Calculations on orthorhombic YTlSn in Cmcm with r2SCAN+rVV10 yield a ρ of 8.62 g/cm³, an energy above the convex hull of competing phases of 54 meV atom⁻¹, a cohesive energy (E_coh) of 3.93 eV atom⁻¹ and a N(EF) of 0.53 per eV per atom.
Calculations on triclinic potassium tetraamidozincate in P-1 with HSE06 yield a calculated VBM–CBM gap of 3.6 eV.